* Si(100)-(2×1), with one F on each dimer atom, etch step CF3(g) → CF3 (on the site's neighbour Si), with none of the surface's bonds parted (the first reaction of CF3• near the Si-Si back bond of (*Si)2(*SiF)SiF), 1.18 nm² cell: HSE06-D3(BJ)//r2SCAN+rVV10 (remark: its k-points omit Γ, so the gap may be too wide) calculated gap of the thin slab with its surface states (before the step) 1.88 eV, highest occupied level of the slab (before the step, relative to vacuum) -7.12 eV, lowest unoccupied level of the slab (before the step, relative to vacuum) -5.24 eV, calculated gap of the thin slab with its surface states (at the transition state) 1.65 eV, calculated gap of the thin slab with its surface states (with the products adsorbed) 0.84 eV
* (101)-oriented alpha-cristobalite SiO2 with a silanol number of 4.9 OH/nm2 (all single silanols), reaction O-SiMe(OMe)2* + H2O → O-SiMe(OH)(OMe)* + MeOH (co-reactant's ligand exchange; following O-H* + SiMe(OMe)3 → O-SiMe(OMe)2* + MeOH; the grafted Si is bonded to one O of the surface), 1.63 nm² cell: HSE06-D3(BJ)//r2SCAN+rVV10 calculated gap of the thin slab with its surface states (before the step) 7.40 eV, highest occupied level of the slab (before the step, relative to vacuum) -8.23 eV, lowest unoccupied level of the slab (before the step, relative to vacuum) -0.83 eV, calculated gap of the thin slab with its surface states (at the transition state) 6.21 eV, calculated gap of the thin slab with its surface states (after the step, with any gaseous product gone) 6.88 eV, highest occupied level of the slab (after the step, with any gaseous product gone, relative to vacuum) -8.15 eV
* bare (001)-oriented monoclinic ZrO2 surface, etch step *Zr + *OH + HBr(g) → *Zr-Br + H2O(g) (HBr turning OH into H2O; once the site has reacted with 1 HBr), 1.07 nm² cell: r2SCAN+rVV10 (remark: the path doesn't form the gaseous product; the surface is metastable, as it has a lower form) calculated gap of the thin slab with its surface states (at the transition state) 3.25 eV